{"compound": "BiClO4Y2", "space_group": "P4/mmm", "method": "HSE06+D3", "energy of formation [eV per atom]": -2.58}
{"compound": "AlCu3S4", "space_group": "P-43m", "method": "r2SCAN+rVV10", "energy of formation [eV per atom]": -0.63}
{"compound": "Gd2Pt15In3", "space_group": "R-3m", "method": "r2SCAN", "largest atomic moment [μB]": 7.00, "magnetisation [T]": 0.49, "size of the spin polarisation at Fermi level [%]": 1, "lead of parallel spins over the best other order [meV per magnetic atom]": -3}
{"compound": "ScBeAl", "space_group": "P-62m", "system": "no spin", "method": "r2SCAN", "volume [Å³ per atom]": 16.2}